Simulation summary

Q: What does r2SCAN+rVV10 give for monoclinic LiTeO2Br (space group P21/m, no. 11)?
A: The magnetic moment per atom is 0.00 μB per atom.

Q: What does r2SCAN+rVV10 give for monoclinic MgSc2HfTe6 (space group C2/m, no. 12)?
A: The magnetic moment per atom is 0.00 μB per atom.

Task: estimate the r²SCAN result for rhombohedral Co11Ir2 (space group R-3m, no. 166).
Answer: magnetic moment per atom 0.00 μB per atom

Q: What does r²SCAN give for monoclinic Ca15Rh(O2)16 (space group C2, no. 5) (remark: the magnetic order is undecided)?
A: The magnetic moment per atom is 0.06 μB per atom.

Task: estimate the r2SCAN+rVV10 result for Zn2VO4F (space group Pmn21).
Answer: magnetic moment per atom 0.00 μB per atom

Q: What does r2SCAN+rVV10 give for orthorhombic KCuZrS3 (space group Cmcm, no. 63)?
A: The magnetic moment per atom is 0.00 μB per atom.

Q: What does r2SCAN+U give for monoclinic LiCuO2 (space group C2/m, no. 12)?
A: The magnetic moment per atom is 0.00 μB per atom.

Task: estimate the r²SCAN result for orthorhombic MgCoGa2 (space group Pnma, no. 62).
Answer: magnetic moment per atom 0.00 μB per atom

Q: What does r²SCAN give for rhombohedral Cs4PbMg3I12 (space group R-3m, no. 166)?
A: The magnetic moment per atom is 0.00 μB per atom.

Task: estimate the r²SCAN result for rhombohedral KLiNb2O4 (space group R-3m, no. 166).
Answer: magnetic moment per atom 0.00 μB per atom

Task: estimate the r2SCAN+D4 result for rhombohedral Sb2Te2S (space group R-3m, no. 166).
Answer: magnetic moment per atom 0.00 μB per atom

Task: estimate the r²SCAN result for triclinic RbGaSi2S6 (space group P1, no. 1).
Answer: magnetic moment per atom 0.00 μB per atom

Task: estimate the HSE06 result for trigonal Ga2TiS4 (space group P3m1, no. 156).
Answer: magnetic moment per atom 0.00 μB per atom

Task: estimate the r²SCAN result for Zr2MoC3 (space group C2/m).
Answer: magnetic moment per atom 0.00 μB per atom

Q: What does r²SCAN give for tetragonal AgPb2Nb3O10 (space group I41/amd, no. 141)?
A: The magnetic moment per atom is 0.00 μB per atom.

Q: What does HSE06 give for tetragonal SnGe2Si (space group I-42d, no. 122)?
A: The magnetic moment per atom is 0.00 μB per atom.